DFT results

| formula | space group | theory | calculated band gap [eV] | experimental value |
|---|---|---|---|---|
| Zn2SiO4 | R-3 | HSE | 4.87 | band gap = 5.4 eV (willemite) |
| Al1 Bi1 O4 | P2/c, No. 13 | r²SCAN | 0.76 | - |
| As1 Ga3 In4 O13 | R-3, No. 148 | HSE | 2.42 | - |
| In2V3Cl8 | P63mc | HSE | 2.68 | - |